Crystal & System & Method & Remark & Result \\
\hline
Sb in place of N at the interface of In0.25Ga0.75N on GaN(0001) & 2.85×10¹⁴ per cm² & r2SCAN & - & relative energy (N site in bulk-like GaN vs. main interface site) 0.64 eV; energy at the N site in the sixth atomic layer of GaN relative to the main interface site 0.63 eV; total energy with the impurity replacing N in the fourth atomic layer of GaN minus that with it at the main interface site 0.60 eV; E(N site, 2nd GaN atomic layer) − E(main interface site) 0.48 eV; E(N site, 1st atomic layer of In₀.₂₅Ga₀.₇₅N) − E(main interface site) 0.00 eV; relative energy (N site in bulk-like In₀.₂₅Ga₀.₇₅N vs. main interface site) 0.14 eV \\
Te substituting for Ge or Si at the C49-TiSi₂(010)/Si₀.₅Ge₀.₅(001) interface & sheet concentration of 1.62×10¹⁴ atoms/cm² & HSE06 & a lone dopant may differ; an idealized interface; the same calculation in r2SCAN failed its lab check & relative energy (Si site in bulk-like Si₀.₅Ge₀.₅ vs. main interface site) 2.76 eV; ΔE vs. main interface site (Si site, 3rd atomic layer of Si₀.₅Ge₀.₅) 1.68 eV; ΔE (Si-substitutional, 1st atomic layer of C49-TiSi₂, vs. main interface site) 0.00 eV; segregation-profile energy at the Si site in the bulk-like region of C49-TiSi₂, zero at the main interface site 3.20 eV \\